Within r2SCAN, manganese at the Σ9 (114)[1-10] symmetric tilt grain boundary in fcc iridium (one solute per 1.25 nm² of boundary area) (remark: only its sign was checked against measurements; the parted cell's thin grains changed as it relaxed) is found to have a Rice-Wang change in work of separation per solute atom, solute at its most stable site on either fracture surface (negative if embrittling) of -0.30 eV and a work of separation with solute minus that without, per area (solute at the most stable site of either fracture surface) of -0.04 J/m². S substituting for Si at the coincidence interface of tetragonal MoSi2(110) with Ru(0001) (one solute atom per 1.24 nm², matched at 7:19 surface cells, rotated by 4.2°, Ru strained by 1.6% and 1.3%) was studied in PBEsol (remark: the same calculation in r2SCAN missed its lab check; an idealized interface, with no sites tried inside the Ru; the conductor would break within itself first), where its Rice-Wang ΔW<sub>sep</sub> per solute, solute retained on the cleaved Ru surface (< 0 embrittling) equals -1.47 eV. Within r2SCAN, B at a Σ = 11 (113)[1-10] symmetric tilt GB in body-centred cubic Mo (one solute per 0.99 nm² of boundary area) (remark: only its sign was checked against measurements) is found to have a Rice-Wang change in work of separation per solute atom, solute at its most stable site on either fracture surface (negative if embrittling) of 0.80 eV and a work of separation with solute minus that without, per area (solute at the most stable site of either fracture surface) of 0.13 J/m². Within PBEsol, Ag-for-Ni substitution at the (110) twin interface in MnP-type NiSi (one solute per 0.68 nm² of boundary area) (remark: not checked against measurements; the fracture surfaces are metastable) is found to have a Rice-Wang change in work of separation per solute atom, solute at its most stable site on either fracture surface (negative if embrittling) of -1.46 eV. Sb substituting for Si at the coincidence interface of C54 TiSi2(001) with Ru(0001) (0.79 nm² of interface per impurity atom, 1:3 surface cell coincidence, in-plane misorientation 29.9°, Ru slab strained by 2% and 1.4%, a axis shortest and c axis longest) was studied in RPBE (remark: the same calculation in r2SCAN missed its lab check; an idealized interface, with no sites tried inside the Ru; the conductor would break within itself first), where its ΔW<sub>sep</sub> per solute atom (Rice-Wang), solute on the TiSi<sub>2</sub> fracture surface, negative for embrittlement equals -1.47 eV. Within PBEsol, C-segregated Ir(111)/TiN(001) coincidence interface (area per solute 1.02 nm², supercell with 16:11 surface cells, rotation angle 4.3°, in-plane strains in TiN of 3.6% and 0.3%) (remark: the same calculation in r2SCAN missed its lab check; an idealized interface, with no sites tried inside the TiN) is found to have a Rice-Wang ΔW<sub>sep</sub> per solute, solute retained on the cleaved Ir surface (< 0 embrittling) of 0.26 eV. Within r2SCAN, Cl substituting for Mo at the (103)[010] symmetric tilt grain boundary in C11b MoSi2 (one solute atom per 0.99 nm²) (remark: not checked against measurements) is found to have a Rice-Wang ΔW<sub>sep</sub> per solute, no solute migration to a better surface site after cleavage (< 0 embrittling) of -5.89 eV, a change in work of separation per unit area (solute left in its as-cleaved position) of -0.95 J/m² and a free-surface segregation energy ΔE<sub>seg</sub>^FS in MoSi<sub>2</sub>, relative to the solute on a substitutional bulk site, with the solute where cleavage leaves it (negative = segregation favored) of -6.85 eV. Ti at the Σ11 (113)[1-10] symmetric tilt grain boundary in fcc Cu (one solute atom per 0.85 nm²) was studied in RPBE (remark: only its sign in r2SCAN was checked against measurements), where its Rice-Wang change in work of separation per solute atom, solute at its most stable site on either fracture surface (negative if embrittling) equals -0.06 eV. Within RPBE, N interstitial at the Σ5 (310)[001] symmetric tilt grain boundary in CsCl-type IrAl (one solute per 0.85 nm² of boundary area) (remark: not checked against measurements) is found to have a Rice-Wang change in work of separation per solute atom, solute at its most stable site on either fracture surface (negative if embrittling) of -0.64 eV. Within r2SCAN, Cu at the coincidence interface of Mo(001) with TiN(001) (one solute atom per 0.79 nm², matched at 8:9 surface cells, rotated by 45°, TiN strained by -0.7% and -0.7%) (remark: this method missed its lab check; an idealized interface, with no sites tried inside the TiN) is found to have a Rice-Wang ΔW<sub>sep</sub> per solute, solute retained on the cleaved Mo surface (< 0 embrittling) of 0.74 eV and a change in work of separation per area for cleavage that leaves the solute on molybdenum of 0.15 J/m². copper atom occupying an interstitial hole at the (10-12) twin grain boundary in WC-type TaN (one solute per 0.69 nm² of boundary area) was studied in PBEsol (remark: not checked against measurements), where its Rice-Wang change in work of separation per solute atom, solute at its most stable site on either fracture surface (negative if embrittling) equals -2.33 eV. Within PBEsol, F impurity at the Sigma 11 (113) symmetric tilt boundary about [1-10] in fcc Rh (one solute per 0.84 nm² of boundary area) (remark: only its sign in r2SCAN was checked against measurements) is found to have a Rice-Wang change in work of separation per solute atom, solute at its most stable site on either fracture surface (negative if embrittling) of -3.73 eV. Within PBEsol, interstitial H at the (211) twin boundary in θ-CuAl2 (one solute per 0.74 nm² of boundary area) (remark: not checked against measurements) is found to have a Rice-Wang ΔW<sub>sep</sub> per solute, no solute migration to a better surface site after cleavage (< 0 embrittling) of -0.20 eV. interstitial F at a Σ5 (310)[001] symmetric tilt grain boundary in C1-structured CoSi<sub>2</sub> (one solute per 0.89 nm² of boundary area) was studied in RPBE (remark: not checked against measurements; the fracture surfaces are metastable; the host has moments that may be an artifact), where its Rice-Wang ΔW<sub>sep</sub> per solute, no solute migration to a better surface site after cleavage (< 0 embrittling) equals -2.35 eV. Within RPBE, Cl substituting for Si at the metastable form of the coincidence interface of tetragonal MoSi2(110) with O-terminated α-quartz SiO2(0001) (area per solute 1.59 nm², supercell with 9:7 surface cells, rotation angle 19°, in-plane strains in SiO<sub>2</sub> of 4.4% and 4%) (remark: the same calculation in r2SCAN missed its lab check; an idealized interface, with no sites tried inside the SiO2; the partner has distorted; the clean interface may be only metastable; the conductor would break within itself first; the fracture surfaces are metastable; the bare oxygen-rich face may have a lower form) is found to have a ΔW<sub>sep</sub> per solute atom (Rice-Wang), solute on the MoSi<sub>2</sub> fracture surface, negative for embrittlement of -2.31 eV. S substituting for Al at the coincidence interface of NiAl(110) with Ru(0001) (one solute atom per 0.93 nm², matched at 8:15 surface cells, rotated by 30°, Ru strained by -0.2% and -2.2%) was studied in r2SCAN (remark: this method missed its lab check; an idealized interface, with no sites tried inside the Ru; the conductor would break within itself first), where its ΔW<sub>sep</sub> per solute atom (Rice-Wang), solute on the NiAl fracture surface, negative for embrittlement equals -1.13 eV and its change in work of separation per unit area, solute on the NiAl fracture surface equals -0.20 J/m². interstitial H at the metastable form of the coincidence interface of Al-terminated θ-CuAl2(001) with N-terminated WC-type TaN(0001) (area per solute 1.08 nm², supercell with 3:15 surface cells, rotation angle 15°, in-plane strains in TaN of 0.1% and -3.7%) was studied in r2SCAN (remark: this method missed its lab check; an idealized interface, with no sites tried inside the TaN; the clean interface may be only metastable; a lower structure may exist; the fracture surfaces are metastable; the conductor would break within itself first), where its ΔW<sub>sep</sub> per solute atom (Rice-Wang), solute on the CuAl<sub>2</sub> fracture surface, negative for embrittlement equals -0.08 eV and its change in work of separation per unit area, solute on the CuAl<sub>2</sub> fracture surface equals -0.01 J/m². Within RPBE, C interstitial at the Σ3 (111)[1-10] symmetric tilt grain boundary in CsCl-type RuAl (one solute per 0.62 nm² of boundary area) (remark: not checked against measurements; the fracture surfaces are metastable) is found to have a Rice-Wang change in work of separation per solute atom, solute at its most stable site on either fracture surface (negative if embrittling) of -2.09 eV. Within r2SCAN, interstitial B at the coincidence interface of NiAl(110) with bcc Ta(110) (0.70 nm² of interface per solute atom, supercell with 2:3 surface cells, rotation angle 0°, in-plane strains in Ta of 0.1% and 0.1%) (remark: this method missed its lab check; an idealized interface, with no sites tried inside the Ta; the conductor would break within itself first) is found to have a Rice-Wang ΔW<sub>sep</sub> per solute, solute retained on the cleaved Ta surface (< 0 embrittling) of 0.96 eV and a change in work of separation per area for cleavage that leaves the solute on tantalum of 0.22 J/m². Within r2SCAN, Cl substituting for Cu at the coincidence interface of Al-terminated θ-CuAl2(001) with Ti(0001) (1.08 nm² of interface per solute atom, supercell with 3:15 surface cells, rotation angle 15°, in-plane strains in Ti of 0.1% and -3.6%) (remark: this method missed its lab check; an idealized interface, with no sites tried inside the Ti; the partner has distorted; the host has moments that may be an artifact; the interface was relaxed in a higher electronic state; the conductor would break within itself first) is found to have a Rice-Wang ΔW<sub>sep</sub> per solute, solute retained on the cleaved Ti surface (< 0 embrittling) of -2.60 eV and a change in work of separation per area for cleavage that leaves the solute on titanium of -0.39 J/m². nitrogen at the coincidence interface joining Cu(111) to a graphene bilayer (1 solute atom/0.66 nm², supercell matching 12:13 surface cells, rotation θ = 16.1°, ε(graphene) = -1.5%, -1.5%) was studied in rev-vdW-DF2 (remark: the same calculation in r2SCAN missed its lab check; an idealized interface, with no sites tried inside the graphene), where its Rice-Wang ΔW<sub>sep</sub> per solute, solute retained on the cleaved Cu surface (< 0 embrittling) equals -0.09 eV. H at the coincidence heterointerface of Cu(111) on Si-terminated 3C-SiC(111) (area per solute 0.72 nm², supercell with 13:9 surface cells, rotation angle 13.9°, in-plane strains in SiC of -1.4% and -1.4%) was studied in RPBE (remark: the same calculation in r2SCAN missed its lab check; an idealized interface, with no sites tried inside the SiC; the conductor would break within itself first), where its Rice-Wang ΔW<sub>sep</sub> per solute, solute retained on the cleaved Cu surface (< 0 embrittling) equals -0.50 eV. Mo at the Σ13 (31-40) symmetric tilt grain boundary about [0001] in hcp Ru (one solute per 0.83 nm² of boundary area) was studied in RPBE (remark: only its sign in r2SCAN was checked against measurements; the host has moments that may be an artifact), where its Rice-Wang change in work of separation per solute atom, solute at its most stable site on either fracture surface (negative if embrittling) equals -0.01 eV. the Ru_Si substitutional defect at the (131) twin boundary in C54-type TiSi<sub>2</sub> (Γ = 1/0.73 atoms/nm², orthorhombic axes labelled so that a < b < c) was studied in r2SCAN (remark: not checked against measurements), where its Rice-Wang ΔW<sub>sep</sub> per solute, no solute migration to a better surface site after cleavage (< 0 embrittling) equals 0.60 eV, its change in work of separation per unit area (solute left in its as-cleaved position) equals 0.13 J/m² and its free-surface segregation energy ΔE<sub>seg</sub>^FS in TiSi<sub>2</sub>, relative to the solute on a substitutional bulk site, with the solute where cleavage leaves it (negative = segregation favored) equals -0.84 eV. Within PBEsol, C incorporated on the Si sublattice where Si-terminated CoSi<sub>2</sub>(111) meets Ta-terminated WC-type TaN(0001) in a coincidence lattice (area per solute 0.86 nm², supercell with 7:12 surface cells, rotation angle 10.9°, in-plane strains in TaN of -2.2% and -2.2%) (remark: the same calculation in r2SCAN missed its lab check; an idealized interface, with no sites tried inside the TaN; the conductor would break within itself first) is found to have a ΔW<sub>sep</sub> per solute atom (Rice-Wang), solute on the TaN fracture surface, negative for embrittlement of 0.88 eV. interstitial F at the coincidence interface of Si-terminated CoSi2(111) with N-terminated wurtzite AlN(000-1) (area per solute 1.10 nm², supercell with 9:13 surface cells, rotation angle 13.9°, in-plane strains in AlN of 0.7% and 0.7%) was studied in RPBE (remark: the same calculation in r2SCAN missed its lab check; an idealized interface, with no sites tried inside the AlN; a lower, rearranged form isn't counted; a lower, rearranged form on a fracture surface isn't counted; the conductor would break within itself first), where its ΔW<sub>sep</sub> per solute atom (Rice-Wang), solute on the CoSi<sub>2</sub> fracture surface, negative for embrittlement equals -1.53 eV. O solute atom at a CSL interface of Rh(111) and Ti(0001) (1.00 nm² of interface per solute atom, supercell with 16:13 surface cells, rotation angle 13.9°, in-plane strains in Ti of 1.6% and 1.6%) was studied in PBEsol (remark: the same calculation in r2SCAN missed its lab check; an idealized interface, with no sites tried inside the Ti; a lower structure may exist; the conductor would break within itself first), where its Rice-Wang ΔW<sub>sep</sub> per solute, solute retained on the cleaved Rh surface (< 0 embrittling) equals 2.27 eV. Within r2SCAN, the Re impurity at the Mo(110)/bcc-Ta(110) coincidence-site-lattice interface (0.63 nm² of interface per solute atom, supercell with 9:8 surface cells, rotation angle 19.5°, in-plane strains in Ta of 1.1% and 1.1%) (remark: this method missed its lab check; an idealized interface, with no sites tried inside the Ta; an atom of the conductor has entered the other material) is found to have a Rice-Wang ΔW<sub>sep</sub> per solute, solute retained on the cleaved Mo surface (< 0 embrittling) of 0.31 eV and a change in work of separation per area for cleavage that leaves the solute on molybdenum of 0.08 J/m². Within RPBE, Zr segregant at the N-terminated Cu(111)/WC-type TaN(0001) coincidence interface (area per solute 0.66 nm², supercell with 4:3 surface cells, rotation angle 30°, in-plane strains in TaN of -0.6% and -0.6%) (remark: the same calculation in r2SCAN missed its lab check; an idealized interface, with no sites tried inside the TaN; the two sides sheared, so it depends on the coverage; the fracture surfaces are metastable) is found to have a Rice-Wang ΔW<sub>sep</sub> per solute, solute retained on the cleaved Cu surface (< 0 embrittling) of 3.08 eV. Within r2SCAN, P substituting for Ni at the Σ3 (112)[1-10] symmetric tilt grain boundary in NiAl with the CsCl structure (one solute per 0.80 nm² of boundary area) (remark: not checked against measurements) is found to have a Rice-Wang change in work of separation per solute atom, solute at its most stable site on either fracture surface (negative if embrittling) of -2.57 eV, a work of separation with solute minus that without, per area (solute at the most stable site of either fracture surface) of -0.51 J/m² and a solute segregation energy to the free surface of NiAl, substitutional bulk reference, most favourable site on either fracture surface (negative favours segregation) of -3.37 eV. Within PBEsol, Cl substituting for Sc at the coincidence interface of Al3Sc(111) with Ru(0001) (one solute atom per 0.87 nm², matched at 3:13 surface cells, rotated by 16.1°, Ru strained by 2.7% and 2.7%) (remark: the same calculation in r2SCAN missed its lab check; an idealized interface, with no sites tried inside the Ru; the conductor would break within itself first) is found to have a ΔW<sub>sep</sub> per solute atom (Rice-Wang), solute on the Al<sub>3</sub>Sc fracture surface, negative for embrittlement of -1.51 eV. S substituting for Co at the coincidence interface of Si-terminated CoSi2(111) with bcc Ta(110) (1.22 nm² of interface per solute atom, supercell with 5:8 surface cells, rotation angle 24.7°, in-plane strains in Ta of 0.5% and -1.5%) was studied in PBEsol (remark: the same calculation in r2SCAN missed its lab check; an idealized interface, with no sites tried inside the Ta; the conductor would break within itself first), where its Rice-Wang ΔW<sub>sep</sub> per solute, solute retained on the cleaved Ta surface (< 0 embrittling) equals -3.26 eV.